Computed values

| crystal | method | remark | formation energy (against CH4(g), SiH4(g), H2O(g) and H2(g)) [eV] |
|---|---|---|---|
| Si(CH₃)(OC(CH₃)(CHC(CH₃)(O))) on Ru(0001) | r²SCAN+rVV10//rev-vdW-DF2 | the same calculation in rev-vdW-DF2 missed its lab check | 2.29 |